SrSO3 (space group P21/m) by LDA => formation enthalpy -2.70 eV atom⁻¹; vs measured: SrSO3 (phase not stated): formation enthalpy -1177 kJ/mol, or -2.44 eV/atom (298 K)
lithium scandium oxide (LiScO$_{2}$) (space group P4$_{1}$2$_{1}$2) by PBEsol => formation enthalpy -2.90 eV atom⁻¹